First-principles data

| Formula | Symmetry | Method | Result |
|---|---|---|---|
| orthorhombic Ir5RuW2 | Amm2, No. 38 | r2SCAN | N_5d(EF) of W in states/(eV·W atom) 0.39; N_4d(EF) of Ru in states/(eV·Ru atom) 0.50; N_5d(EF) of Ir in states/(eV·Ir atom) 0.42 |
| rhombohedral Cu4Ge2Mg | R-3m, No. 166 | r2SCAN | N_3d(EF) of Cu in states/(eV·Cu atom) 0.13; N_4s(EF) of Ge in states/(eV·Ge atom) 0.037; N_4p(EF) of Ge in states/(eV·Ge atom) 0.62 |
| orthorhombic CsMnSe3Zr | Cmcm, No. 63 | r²SCAN+rVV10 | N_3d(EF) of Mn in states/(eV·Mn atom) 0.33; N_4d(EF) of Zr in states/(eV·Zr atom) 1.08; N_4p(EF) of Se in states/(eV·Se atom) 0.063 |
| CaPd5Au6 | Cmmm | r2SCAN | N_3d(EF) of Ca in states/(eV·Ca atom) 0.13; N_4d(EF) of Pd in states/(eV·Pd atom) 0.37; N_5d(EF) of Au in states/(eV·Au atom) 0.10 |